compound; symmetry; system; functional; remark; result; lab value
cubic SnO2; Pa-3; -; TPSS; -; calculated E_gap 1.04 eV; SnO2 (rutile, P42/mnm): band gap 3.7 eV
B3 C1 V3; Cmcm; (0 0 1) face, 4.4-Å-thick slab; r²SCAN+D3(BJ); -; workfunction 4.56 eV; -
F3 K1 Li2; I4/mmm; -; PBEsol; without LO-TO splitting; ω_max(Γ) 481 cm^-1; -
Ca1 F6 Sn1; Fm-3m; gallium-on-tin substitution, site fraction 1/4; HSE06; -; "calculated widest gap in the density of states around EF 6.677 eV; calculated energy gap between occupied and unoccupied states 0.938 eV; net spin magnetization integrated over the cell 1 μ_B; largest atomic spin magnetic moment 0.158 μ_B"; -
tetragonal NaBH4; P4_2/nmc; aluminum-on-boron substitution, site fraction 1/8; AM05; -; "calculated widest gap in the density of states around EF 5.845 eV; calculated energy gap between occupied and unoccupied states 5.845 eV"; -
YHBrI; R3m; sheet, 1 layer; rev-vdW-DF2; -; heat of formation -1.57 eV per atom; -
Ag1 Sc1 Y2; P4/mmm; (1 1 0) face, 4.9-Å-thick slab; PBEsol; -; workfunction 2.89 eV; -
Ga1 Ru1 Sc1 Zr1; P4mm; (1 1 0) face, 11.5-Å-thick slab; OFR2; -; workfunction 4.11 eV; -
Ba1 F6 Rh1; R-3m; -; AM05; -; "N(E) within ~0.4 eV of EF 0.662 states/eV per atom; spin polarisation near the Fermi level -51.01 %; largest atomic spin magnetic moment 0.636 μ_B"; -
Bi4 Pt4 Ti3; I-42m; -; PBEsol; -; heat of formation -0.50 eV per atom; -
WNi2; P6/mmm; neutral W vacancy, 36-atom cell; r2SCAN; -; "mean outward NN displacement Δr around the defect -0.039 Å; largest host-atom relaxation distance 0.155 Å"; -
Ga2 Mg6 Pt1; P-62m; (10-10) face, 13.4-Å-thick slab; BEEF-vdW; -; calculated E_gap 0.00 eV; -
Cd2 S1 Te4 Zn3; R3m; (11-20) face, 4.3-Å-thick slab; LDA; -; calculated E_gap 2.36 eV; -
Sn2Si5C; Pm; -; PET-OMat-S (machine-learned potential); -; "polycrystalline shear wave velocity 3.268 km/s; Debye temperature derived from elastic moduli 393.5 K"; -
InCrO2; R-3m; Hg substituting for In, 1 in 7; r2SCAN; doubtful: it includes the strain energy of another functional's geometry; substitutional energy 1.01 eV; -
Al1 Nb1 Rh2; P4/mmm; (1 1 0) face, 4.1-Å-thick slab; r2SCAN; -; workfunction 4.48 eV; -
L10 VIr; P4/mmm; -; r2SCAN; -; "N(E) within ~0.2 eV of EF 1.035 states/eV per atom; average electron speed at the Fermi level 4.553 10⁵ m/s"; -
C2 La1 Mo4 Pr1 Si4; I4/mmm; -; r2SCAN; -; cell volume per atom 16.3 Å³ per atom; -
Ir1 Rh6 Zn1; P4/mmm; -; r²SCAN+SOC; -; N(E) within ~0.4 eV of EF 1.003 states/eV per atom; -
Cl3 Hg1 Tl1; Pnma; -; r2SCAN; -; heat of formation -0.98 eV per atom; -
S1 Te1 Ti1; R-3m; -; PET-OMAD-S (machine-learned potential); doubtful: it includes the strain energy of another functional's geometry; heat of formation -1.05 eV per atom; -
Se5 V1; Cmcm; 2D sheet, 1 layer thick; MS-B86bl; -; "spin polarisation near the Fermi level 41.01 %; largest atomic spin magnetic moment 1.264 μ_B"; -
Cr1 V1; Imma; (0 1 0) face, 8.1-Å-thick slab; r2SCAN; -; "mean nearest-neighbor separation 2.384 Å; extent of the slab's atomic coordinates along the surface normal 5.935 Å; shortest nearest-neighbor distance 2.349 Å"; -
Ca1 P1 Se3; P2_1/c; (1 0 0) face, 11.3-Å-thick slab; PBEsol; -; "mean nearest-neighbor separation 2.342 Å; extent of the slab's atomic coordinates along the surface normal 9.807 Å; shortest nearest-neighbor distance 2.160 Å"; -